* single Co adatom on the Cu_0.75W_0.25 top layer of Cu(100): PBEsol (remark: a lower site may have been missed; the added element's arrangement is assumed) dTS(ad–W), shortest, lowest-barrier hop 2.11 Å, elevation above the unadsorbed surface's outermost atom at the activated state of the easiest hop 1.55 Å, Bader charge in the transition state (TS) of the easiest hop -0.07 e, Hirshfeld spin moment (absolute value) of the diffusing adatom at the top of the lowest hopping barrier 0.92 μ_B